Eu4Pt [P2/m, monoclinic] by PBEsol => average distance from the Eu site to its first coordination shell 2.838 angstrom